Simulation summary

We ran LAK on r2SCAN geometries on an In atom (neighbours O at 2.05, 2.05, 2.16, 2.19, 2.20 and 2.56 Å; nearest metal Ga at 3.02 Å; 4.53 Å from the defect) at an O vacancy (charge +1; the missing O was bonded to 2 Ga; nearest metals Ga at 1.9 Å, Ga at 2.4 Å, Zn at 2.7 Å, Ga at 2.9 Å and Zn at 3.0 Å) in amorphous 1:4:1 indium-gallium-zinc oxide (remark: not checked against measurements; a learned potential made the glass; the isotropic part lacks core polarization; this form is never the stable one in HSE06) and found that its ¹¹⁵In isotropic hyperfine coupling constant is 90.0 MHz, its smallest-magnitude eigenvalue of the In-115 hyperfine matrix is 89.0 MHz, its ¹¹⁵In hyperfine coupling tensor principal component (intermediate in magnitude) is 89.0 MHz and its largest-magnitude principal value of the ¹¹⁵In hyperfine tensor is 92.0 MHz. We ran r2SCAN on HSE06 geometries on yttrium substituting for titanium in anatase titanium(IV) oxide (charge state +1, spin state S = 1, symmetry close to D$_{2d}$) (remark: a lower, rearranged state exists) and found that its sum of O atomic spin populations is 2.10 electrons, its sum of Ti atomic spin populations is -0.10 electrons and its sum of Y atomic spin populations is 0.00 electrons.